Computed values

crystal  space group  system  method  remark  result
GdCuAl intermetallic  P-62m, No. 189  (10-10) facet  r²SCAN  -  surface energy 1.4 J/m2
Bi4GeSe7  P-3m1, No. 164  Br interstitial  the study of a defect (r²SCAN+rVV10, against HSE06's band edges)  -  defect's formation energy in mid-gap, under the growth that favours it 2.06 eV; interstitial's formation energy in mid-gap, from its element 0.98 eV
dysprosium chromium oxide (Dy3CrO6)  R-3, No. 148  -  r²SCAN  4f moments left out; the magnetic order is undecided  net magnetic moment 0.0 μB/atom
Na3GeTaSi3O12  Ia-3, No. 206  -  HSE06  -  calculated least direct gap 5.36 eV; density 4.68 g/cm³; energy above competing phases 40 meV/atom
Ni13Pt2 intermetallic  P-1, No. 2  -  r²SCAN  -  largest atomic moment 0.92 μB; magnetisation 0.70 T; size of the spin polarisation at Fermi level 69 %; lead of parallel spins over the best other order 126 meV per magnetic atom
samarium erbium oxide (SmErO3)  Pnma, No. 62  -  HSE06  4f levels left out  calculated band gap 6.3 eV
Sb(N3)3 (antimony triazide)  P-1, No. 2  Sn incorporated on the Sb sublattice  the study of a defect (r²SCAN+rVV10, against HSE06's band edges)  -  dopant's formation energy in mid-gap -2.53 eV
lanthanum copper silicide (La3Cu4Si4)  Immm, No. 71  -  r²SCAN  -  net magnetic moment 0.0 μB/atom